Formula	Space group	Method	Electron effective mass [m_e]
P2Te2SeS	P-1	PBEsol	0.33
PoAlGaO4	I-4m2	r2SCAN	0.49